First-principles data

C₅H₁₀N₂Te₂ (C2/c), at a pressure of 6 GPa by r2SCAN+D4 -> electron band mass 1.02 m0
Mn₄FeAl₂O (P3̄m1) by GAM (remark: doubtful) -> formation energy from the elements -0.35 eV atom⁻¹